Simulation summary

When K₂Na₂H₄SeS₃ (space group Cm, no. 8) (under +2.25% shear between [100] and [010]) is calculated with DFT (PBE), the hole effective mass (harmonic mean over directions) is 0.975 m_e, the E(ε) − E(0) is 0.535 meV per atom and the τ is 0.203 GPa.
We ran rev-vdW-DF2 on Se₅S (space group P1, no. 1) ([001] axis strained uniaxially by +1%) and found that its hole effective mass (harmonic mean over directions) is 0.330 m_e, its E(ε) − E(0) is 0.311 meV per atom and its applied uniaxial stress (σ > 0 for tension) is 0.452 GPa.